First-principles data

According to DFT-PBEsol, a kink in the step along [001] on the (110) surface of Mo [Im-3m, cubic] (unreconstructed, from the vicinal (10 5 -1) surface with kinks 7.8 Å apart and terraces 6.6 Å wide, mean over the Mo atoms with 13 neighbours within 3.25 Å) has an outward displacement from the bulk position normal to the vicinal surface of 0.03 Å, an average bond length change relative to bulk of -0.5 % and an ε_d − E_F (occupied states only) of -2.87 eV. According to r2SCAN+rVV10 on rescaled rev-vdW-DF2 geometries, migration of the H atom deeper into ScSi at its Sc-terminated (010) surface (axes c < a < b, 1.7 H atoms/nm², from its most stable site up to 2.15 Å deep to that 2.15 to 4.3 Å deep) (remark: not checked against measurements; run without spin, though it may be magnetic) has a zero-point-exclusive overall barrier height of 0.28 eV.